Calculated properties

According to HISS, Zr2Pt2GaAs (I-42d) has a calculated band gap of 1.5 eV.